DFT results

We ran r²SCAN+rVV10 shifted to the HSE06 gap on Mo1 Se1 Te1 (space group R3m) and found that its n(0) is 3.78, its electronic contribution to the dielectric constant is 14.3, its optical constant n at 589 nm is 4.58, its birefringence Δn at long wavelengths is 0.795, its birefringence value (Δn) at λ = 589 nm is 1.095 and its direct optical absorption onset E_onset at 1 μm⁻¹ is 1.68 eV.
We ran r²SCAN+rVV10 on Rb2TlAgBr4 (space group Cmcm) and found that its cell volume per atom is 35.7 Å3/atom.
When K3 O6 Sb2 Sc1 (space group P-3m1) is calculated with r²SCAN, the m_h (∥ ab) is 1.1 m_0 and the effective mass of holes in the c direction is 1.4 m_0.
When Ba5 Rh2 (space group C2/c) is calculated with r²SCAN, the number of 5p electrons per barium atom in filled states is 6.0, the occupied Ba 5p band center relative to the Fermi level is -14.02 eV, the number of 4d electrons per rhodium atom in filled states is 9.0 and the occupied Rh 4d band center relative to the Fermi level is -1.60 eV.
We ran r²SCAN on Cs1 In1 O2 (space group Pna21) and found that its E_above_hull is 9 meV atom⁻¹, its cohesive energy of the solid is 3.86 eV atom⁻¹ and its calculated density is 5.42 g/cm3.
We ran r²SCAN+rVV10 on Cs3 Pu3 Sb1 Se8 (space group R-3m) and found that its average QTAIM charge of Cs is 0.79 e, its average QTAIM charge of Pu is 1.79 e, its average QTAIM charge of Sb is 1.07 e and its average QTAIM charge of Se is -1.10 e.
When V12FeSn3 (space group Pmmm) is calculated with r²SCAN, the total magnetic moment per atom is 0.09 μB/atom.
We ran HSE06 on Al1 Ge1 O4 Tl1 (space group P31c) and found that its theoretical E_g^dir is 5.29 eV, its theoretical E_g (with SOC) is 5.05 eV and its theoretical spin-orbit-corrected direct band-gap energy is 5.10 eV.
We ran r²SCAN+rVV10 on Ba6 H1 I3 Pt2 (space group C2/m) and found that its Ba 5d PDOS at E_F (states/eV/Ba atom) is 1.01, its Pt 5d PDOS at E_F (states/eV/Pt atom) is 0.053, its H 1s PDOS at E_F (states/eV/H atom) is 0.014 and its I 5p PDOS at E_F (states/eV/I atom) is 0.087.
We ran r²SCAN on Mo3 Rh1 V4 (space group Pmmm) and found that its unscreened Drude ħω_p is 4.93 eV, its smallest eigenvalue of the unscreened plasma frequency tensor is 4.72 eV, its lowest-energy plasmon is 11.05 eV, its negative of the ratio of the real to the imaginary part of the permittivity at 633 nm is 0.27, its absorptance averaged over the solar spectrum in the opaque limit is 32 % and its T_lum (film thickness 10 nm) is 16 %.
When strontium telluride (SrTe) (space group P63/mmc) is calculated with r²SCAN+rVV10 shifted to the HSE06 gap, the n(0) is 2.31, the electronic contribution to the dielectric constant is 5.34, the optical constant n at 589 nm is 2.47, the birefringence Δn at long wavelengths is 0.032, the birefringence value (Δn) at λ = 589 nm is 0.026 and the Abbe no. is 10. In the lab, SrTe (Fm-3m) shows a refractive index of 2.408 (at 589 nm).
We ran r²SCAN on Li2Pd2Cd2InSn (space group P-4m2) and found that its Pd 4d PDOS at E_F (states/eV/Pd atom) is 0.17, its Cd 4d PDOS at E_F (states/eV/Cd atom) is 0.009, its In 5s PDOS at E_F (states/eV/In atom) is 0.070, its In 5p PDOS at E_F (states/eV/In atom) is 0.53, its Sn 5s PDOS at E_F (states/eV/Sn atom) is 0.060 and its Sn 5p PDOS at E_F (states/eV/Sn atom) is 0.53.